Calculated properties

When Br substituting for O in m-HfO2 (charge 0, spin 1/2, on the O site with 3 Hf at a mean 2.08 Å, about C1 symmetry, nucleus: Br with 3 Hf at 2.49 to 2.68 Å and 4 O at 2.60 to 2.84 Å, part of the defect, 2.49 Å from the atom with the most spin) is calculated with HSE (remark: the isotropic part lacks core polarization), the ⁷⁹Br Fermi contact coupling is -18.9 MHz and the anisotropic ⁷⁹Br hyperfine constant b (A∥ = a + 2b) is -2.90 MHz.
We ran HSE on Br on O's site in bixbyite In2O3 (Ia-3) (charge +2, spin 1/2, about C1 symmetry, nucleus: Br with 1 O at 2.36 Å and 4 In at 2.48 to 2.97 Å, part of the defect, 2.36 Å from the atom with the most spin) (remark: the isotropic part lacks core polarization) and found that its ⁷⁹Br Fermi contact coupling is 407 MHz and its anisotropic ⁷⁹Br hyperfine constant b (A∥ = a + 2b) is 210 MHz.